Calculations on Cd3Hg2S4Te in Imm2 (at 4 GPa) with N12 (remark: without LO-TO splitting) yield a highest optical phonon frequency at Γ of 295 cm^-1.
Calculations on orthorhombic InTeS in Cmcm with PET-OMAD-S (machine-learned potential) (remark: without LO-TO splitting) yield a highest optical phonon frequency at Γ of 248 cm^-1.
With HSE, we obtain for trigonal V2PtS2Se4 in P3m1 a calculated energy gap of 0.00 eV.
With GGA-PBEsol, we obtain for PdCuZnAl in P4mm a C13 of 139.4 GPa, a C33 of 171.8 GPa, a C44 of 92.92 GPa, a direction-averaged Drude plasma frequency of 7.876 eV, an ab-plane unscreened plasma frequency of 7.966 eV and an ωp ∥ c of 7.694 eV.